Computed values

Within r²SCAN, AlCsHgP2 in C2/m is found to have an electron effective mass m* of 0.25 mₑ.

In experiments on unstrained ZnTe (zincblende, F-43m), the band gap is 2.3 eV. Within HSE, zinc telluride in P6422 (under biaxial strain of -2% in the (10-10) plane) is found to have a theoretical band gap of 1.25 eV.